Calculated properties

formula  symmetry  measured  method  bulk modulus B [GPa]
Sc₃HfH₈ (scandium hafnium hydride)  Cmmm  -  DFT (r2SCAN)  114
Pd-Cu-Cd compound Pd₆CuCd₅  Immm  -  DFT (r2SCAN)  133
Tl₂YOsO₇ (thallium yttrium osmium oxide)  Cmmm  -  DFT (r2SCAN)  168
YMn3O5  R3m  -  DFT (r2SCAN)  146
La-Co-Cu-Ag compound La₂Co₄Cu₅Ag  Cmmm  -  DFT (r2SCAN)  108
dinickel orthosilicate olivine  -  bulk modulus 165 GPa (olivine, single crystal, 298 K, adiabatic)  r²SCAN+U  162
MgVSiO₄  Cmcm  -  DFT (r2SCAN)  154
CuAl2O4  C2/m  -  r²SCAN+U+rVV10  99
MgInF5  C2/c  -  DFT (r2SCAN)  94
Mg₄Fe₄Co₂AlGe₆  Cmm2  -  DFT (r2SCAN)  83
Sc-Zr-Al compound Sc₂ZrAl  P4/mmm  -  DFT (r2SCAN)  74
Ga₂AlAs₃ (gallium aluminum arsenide)  Imm2  -  DFT (r2SCAN)  74
Ti₂RuO₆ (titanium ruthenium oxide)  P2₁/c  -  r²SCAN+U  242
lithium alanate  Pban  -  DFT (r2SCAN)  23
Li10MnVO7  P3m1  -  r²SCAN+U  105
RbLiCl2  P3121  -  DFT (r2SCAN)  18